Simulation summary

Calculations on Pd on Ga's site in zinc-blende GaAs (F-43m) (charge -1, spin 1, about C3v symmetry, nucleus: As with 4 Ga at 2.44 to 2.45 Å, 6.25 Å from the atom with the most spin, mean of 3 alike) with DD-PBE0 on HSE06 geometries (remark: the ground state is unsure; sensitive to the k-mesh; the isotropic part lacks core polarization) yield an isotropic ⁷⁵As hyperfine coupling a of 8.94 MHz and an axial ⁷⁵As hyperfine coupling b (A∥ = a + 2b) of 2.73 MHz.